Crystal; Space group; Case; Theory; Remark; Result
trigonal SnGe₁₄C; P3m1, #156; V_Ge⁰ defect (site 13 of 14), simulation box of 48 atoms; r2SCAN+SOC; -; D(E) averaged from about 0.4 eV below to about 0.4 eV above EF 0.196 states/eV per atom
Nb3Se4; P63/m; Rh substituting for Nb, 16.7% Rh; WC; -; D(E) averaged from about 0.4 eV below to about 0.4 eV above EF 0.515 states/eV per atom
orthorhombic Al₂Cu₁₂MgLi; Imm2, #44; -; N12; -; D(E) averaged from about 0.4 eV below to about 0.4 eV above EF 0.264 states/eV per atom
monoclinic IrTa₄C₂; P2₁/m, #11; V_Ta⁰ defect (3-fold site), simulation box of 28 atoms; TM; -; D(E) averaged from about 0.4 eV below to about 0.4 eV above EF 0.485 states/eV per atom
Ni6InSn; P-6m2; neutral C interstitial, 24-atom cell; DFT-r2SCAN; -; D(E) averaged from about 0.4 eV below to about 0.4 eV above EF 0.686 states/eV per atom
monoclinic GeSiCSn; Cm, #8; Ga_Si defect (site 3 of 3), Ga doping level: 16.7%; DFT-HSE06; -; D(E) averaged from about 0.4 eV below to about 0.4 eV above EF 0.076 states/eV per atom
rhombohedral ordered Zr₀.₃₇₅Ti₀.₆₂₅N; R3̄m, #166; C_N defect (site 3 of 4), C doping level: 4.17%; r2SCAN+SOC; -; D(E) averaged from about 0.4 eV below to about 0.4 eV above EF 0.370 states/eV per atom
hexagonal NiFeGe; P6̄2m, #189; -; HSE12; -; "D(E) averaged from about 0.4 eV below to about 0.4 eV above EF 0.233 states/eV per atom; spin polarisation in the vicinity of the Fermi level -8.67 %; maximum atom-resolved spin moment 3.197 μB"
monoclinic VB₃; C2/m, #12; Vac_B⁰ defect (7-fold site), simulation box of 24 atoms; rMS-RPBEl; -; D(E) averaged from about 0.4 eV below to about 0.4 eV above EF 0.277 states/eV per atom
tetragonal SnAlTi₂; P4/mmm, #123; -; r2SCAN+rVV10; -; D(E) averaged from about 0.4 eV below to about 0.4 eV above EF 0.665 states/eV per atom
PtAu2Zn; P4/mmm; -; DFT-r2SCAN; -; D(E) averaged from about 0.4 eV below to about 0.4 eV above EF 0.178 states/eV per atom
monoclinic SnGe₈C; Cm, #8; In_Ge defect (site 4 of 8), site fraction 1/24; AM05; -; D(E) averaged from about 0.4 eV below to about 0.4 eV above EF 0.158 states/eV per atom
trigonal Ga₂Cu₂ScMg; P3̄m1, #164; V_Mg⁰ defect, simulation box of 36 atoms; N12; -; D(E) averaged from about 0.4 eV below to about 0.4 eV above EF 0.492 states/eV per atom
orthorhombic NiCoB; Fdd2, #43; -; DFT-HSE06; -; D(E) averaged from about 0.4 eV below to about 0.4 eV above EF 0.404 states/eV per atom
La2Ga2Sn; P4/mbm; Cd substituting for Sn, 1 in 6; DFT-r2SCAN; -; D(E) averaged from about 0.4 eV below to about 0.4 eV above EF 0.563 states/eV per atom
Ge7Si2C3; Cm; -; GFN1-xTB (tight binding); -; D(E) averaged from about 0.4 eV below to about 0.4 eV above EF 0.069 states/eV per atom
orthorhombic InAu₂Mg₃; Pmc2₁, #26; V_Au⁰ defect (next to 1 In and 8 Mg), simulation box of 24 atoms; v2-sregTM; doubtful; D(E) averaged from about 0.4 eV below to about 0.4 eV above EF 0.314 states/eV per atom
tetragonal SnCuNi₂; P4/mmm, #123; V_Ni⁰ defect, simulation box of 32 atoms; DFT (LDA); -; D(E) averaged from about 0.4 eV below to about 0.4 eV above EF 0.541 states/eV per atom
orthorhombic Zn₃AuIr₂; Cmmm, #65; Au_Ir⁰ defect, simulation box of 24 atoms; BEEF-vdW; -; D(E) averaged from about 0.4 eV below to about 0.4 eV above EF 0.278 states/eV per atom
Ca3Cu2; P4/mbm; Pt substituting for Cu, 1 in 12; HSE12; -; D(E) averaged from about 0.4 eV below to about 0.4 eV above EF 0.512 states/eV per atom
orthorhombic Al₂InMgSr; Imm2, #44; Ba_Sr defect, site fraction 1/9; DFT-PBEsol; -; D(E) averaged from about 0.4 eV below to about 0.4 eV above EF 0.309 states/eV per atom
monoclinic PdPt₆Ca₃B₂; C2/m, #12; Al_Pt defect, site fraction 1/18; DFT-PBEsol; -; D(E) averaged from about 0.4 eV below to about 0.4 eV above EF 0.299 states/eV per atom
tetragonal CuNiMg₄; P4/mcc, #124; -; DFT-HSE06; -; D(E) averaged from about 0.4 eV below to about 0.4 eV above EF 0.305 states/eV per atom
orthorhombic Pd₅Si; Cmcm, #63; V_Si⁰ defect, simulation box of 36 atoms; DFT-HSE06; -; D(E) averaged from about 0.4 eV below to about 0.4 eV above EF 0.486 states/eV per atom
monoclinic NbSi₂C₃; Cm, #8; N_C defect (next to 2 Nb and 2 Si), site fraction 1/15; DFT (LDA); -; D(E) averaged from about 0.4 eV below to about 0.4 eV above EF 0.341 states/eV per atom
BaSrAl4; F-43m; neutral Sr-on-Ba antisite, 24-atom cell; DFT-r2SCAN; -; D(E) averaged from about 0.4 eV below to about 0.4 eV above EF 0.474 states/eV per atom
rhombohedral Pd₄Rh; R3̄m, #166; -; BEEF-vdW; -; D(E) averaged from about 0.4 eV below to about 0.4 eV above EF 1.718 states/eV per atom
monoclinic AuTa₈; C2/m, #12; -; DFT-PBEsol; -; D(E) averaged from about 0.4 eV below to about 0.4 eV above EF 0.824 states/eV per atom
tetragonal AlMnV₄; P4/mmm, #123; Nb_V defect (next to 4 Al, 1 Mn and 9 V), site fraction 1/16; vdW-DF-cx; -; D(E) averaged from about 0.4 eV below to about 0.4 eV above EF 1.064 states/eV per atom
Rh4NiZnIn2; P4/mmm; Ag substituting for Zn, 1 in 4; BEEF-vdW; -; "D(E) averaged from about 0.4 eV below to about 0.4 eV above EF 0.716 states/eV per atom; spin polarisation in the vicinity of the Fermi level -36.72 %; total magnetic moment per cell 8.074 μB; maximum atom-resolved spin moment 0.917 μB"
orthorhombic CoIr₃; Pmmm, #47; V_Ir⁰ defect (next to 2 Co and 10 Ir), simulation box of 32 atoms; r2SCAN+rVV10; -; "D(E) averaged from about 0.4 eV below to about 0.4 eV above EF 0.994 states/eV per atom; spin polarisation in the vicinity of the Fermi level -13.40 %; total magnetic moment per cell 17.11 μB; maximum atom-resolved spin moment 1.992 μB"
cubic In₂Pt; Fm3̄m, #225; Ge_In defect, site fraction 1/16; DFT-r2SCAN; -; D(E) averaged from about 0.4 eV below to about 0.4 eV above EF 0.401 states/eV per atom